Calculated properties

## GaAlNAs (space group P3m1)
LDA results
DOS near EF (about ±0.4 eV): 0.148 states/eV per atom